Mg-doped m-Hf$_{0.5}$Zr$_{0.5}$O$_{2}$ (P21/c), 6.25 cat% Mg, with 3.12% compensating O vacancies, zero pressure, one Hf$_{15}$Zr$_{15}$Mg$_{2}$O$_{62}$ SQS | r²SCAN (remark: not checked against measurements) | pseudocubic lattice parameter, shortest axis 5.139 Å | intermediate pseudocubic lattice parameter 5.171 Å | max(a$_{pc}$, b$_{pc}$, c$_{pc}$) 5.308 Å
Al/Sc co-doped Hf$_{0.5}$Zr$_{0.5}$O$_{2}$ (6.25/6.25 cat.%, antipolar o-phase, Pbca) with 3.12% of its O sites vacant for charge balance, zero pressure, one Hf$_{14}$Zr$_{14}$Al$_{2}$Sc$_{2}$O$_{62}$ SQS | GGA-PBEsol (remark: not checked against measurements) | pseudocubic lattice parameter, shortest axis 5.008 Å | intermediate pseudocubic lattice parameter 5.042 Å | max(a$_{pc}$, b$_{pc}$, c$_{pc}$) 5.181 Å
monoclinic (P21/c) phase of ZrO$_{2}$ doped with Si at 6.25% of cation sites in a planar arrangement filling adjacent cation layers in sequence, perpendicular to the polar phase's c axis, unstrained Zr$_{30}$Si$_{2}$O$_{64}$ supercell | r2SCAN+rVV10 (remark: not checked against measurements; the monoclinic phase is strongly distorted) | pseudocubic lattice parameter, shortest axis 5.126 Å | intermediate pseudocubic lattice parameter 5.140 Å | max(a$_{pc}$, b$_{pc}$, c$_{pc}$) 5.378 Å
Ba-doped m-ZrO$_{2}$ (P21/c), 9.38 cat% Ba, with 4.69% compensating O vacancies, zero pressure, one Zr$_{29}$Ba$_{3}$O$_{61}$ SQS | r²SCAN (remark: not checked against measurements) | pseudocubic lattice parameter, shortest axis 5.181 Å | intermediate pseudocubic lattice parameter 5.303 Å | max(a$_{pc}$, b$_{pc}$, c$_{pc}$) 5.371 Å